Calculated properties

DD-PBE0 on HSE06 geometries predicts that the v_N–S_N complex in wurtzite AlN in No. 186 (charge +1, spin 1/2, about C1 symmetry, nucleus: Al with 3 N at 1.87 to 1.89 Å, 3.12 Å from the atom with the most spin) has a ²⁷Al quadrupolar coupling constant of 11.0 MHz and a N↑ − N↓ in the atom's Voronoi cell of 0.154 electrons. DFT-r2SCAN gives Ir_Si in diamond cubic Si (M_tot = 1 μ_B at q = 0, M_tot = 0 μ_B at q = -1) (remark: one charge would lose its carrier to a band) a ΔQ (0/-1) of 2.09 amu^½ Å and a largest shift in atomic position between the relaxed 0 and -1 charge states of 0.11 Å. G0W0@ωB97X-D3(BJ)//ωB97X-D3(BJ) predicts that gaseous Nb(NH2)5 (name: pentaamidoniobium) (remark: not checked against measurements) has a binding energy of occupied level 7 counted down from the HOMO, degenerate levels counted once of 13.4 eV, a binding energy of occupied level 8 counted down from the HOMO, degenerate levels counted once of 15.3 eV, a binding energy of occupied level 9 counted down from the HOMO, degenerate levels counted once of 16.0 eV, a binding energy of occupied level 10 counted down from the HOMO, degenerate levels counted once of 16.2 eV, a binding energy of occupied level 11 counted down from the HOMO, degenerate levels counted once of 25.1 eV and a binding energy of occupied level 12 counted down from the HOMO, degenerate levels counted once of 25.8 eV. PBEsol on HSE06 geometries predicts that Nb_Ga in beta-Ga2O3 in No. 12 (charge +1, spin 1/2, on the Ga site with 6 O at a mean 2.00 Å, about Cs symmetry, nucleus: Ga with 4 O at 1.82 to 1.88 Å, 3.49 Å from the atom with the most spin, mean of 2 alike) (remark: rough, as it's sensitive to the k-mesh; the isotropic part lacks core polarization) has an A_iso(⁶⁹Ga) of 5.80 MHz and a Ga-69 dipolar hyperfine constant A_dip (A∥ = A_iso + 2A_dip) of 0.59 MHz. DLPNO-CCSD(T)/CBS//B3LYP-D4 plus ωB97M-V/SMD solvation gives the aqueous cleavage of the Si-P bond of Si(OH)3-PH2 (a cluster model of phosphorus-doped silicon) by HF (microsolvated by 3 extra waters, 1 mol/L etchant, associative route) (remark: this method missed its lab check; the change with temperature is unreliable) a common logarithm of the transition-state theory (TST) rate per bond per second in 1 molar etchant at 80 °C of 0.7. HSE06 on r2SCAN geometries gives an O atom (bonded to 2 In, 1 Ga and 1 Zn; 3.84 Å from the defect) at an O vacancy (charge 0; the missing O was bonded to 2 In and 1 Zn; nearest metals In at 1.9 Å, Zn at 2.3 Å, Zn at 2.6 Å, In at 2.7 Å and Zn at 3.2 Å) in amorphous In-Ga-Zn oxide (In:Ga:Zn = 2:1:2) (remark: such values missed their lab check; a learned potential made the glass; it may ionize in a larger cell) a C_Q(¹⁷O) of -1.66 MHz. r2SCAN ΔSCF on HSE06 geometries predicts that an added Se atom (bonded to 2 Si at 2.29 Å and 1 Al at 2.38 Å; 1.4 Å into the amorphous Si3N4 from the interface at the metal face (0001) of Al0.25Ga0.75N) at an N dangling bond (backed by two Si and one Al) with Se in place of the N (charge +1; spin moment 1 μB; 1.4 Å into the amorphous Si3N4 from the interface at the metal face (0001) of Al0.25Ga0.75N) in a stack of Si3N4/Al0.25Ga0.75N system (polar Al0.25Ga0.75N orientations) (remark: atoms' shifts narrowly missed their lab check; one small model of the interface; the mean of any spin-split line; its carriers may lie in a trap of the stack's own) has a Se 3d BE shift with respect to H2Se vapour (energy zero: Al0.25Ga0.75N valence band maximum for the solid, vacuum level for the vapour) of -9.14 eV. RPBE//rev-vdW-DF2 gives RhCl adsorbed on Si-terminated RhSi(011) (MnP type, axes b < a < c) carrying 3.8 preadsorbed Cl per nm² (A = 1.58 nm²) (remark: the same calculation in rev-vdW-DF2 missed its lab check on clean surfaces; an adsorbed state may be short-lived) an E_ads − E_ads(clean surface), positive if weaker of 0.10 eV.